When an O atom (bonded to 2 In and 1 Ga; to 3 In and 1 Ga without the defect; 3.90 Å from the defect) at interstitial H (charge +1; as a hydroxyl; nearest metals Ga at 2.4 Å, Ga at 2.5 Å, In at 2.5 Å, In at 2.6 Å and Zn at 3.3 Å) in am-InGaZnO4 is calculated with r2SCAN (remark: not checked against measurements; a learned potential made the glass; without the cell's charged background, about 0.2 eV higher per unit of positive charge; with the core hole its sign may differ), the initial-state O 1s core-level shift (CLS) from the mean O binding energy in the defect-free film is 0.46 eV and the O 1s BE shift (initial state only, same atom, defective minus pristine) is 0.00 eV.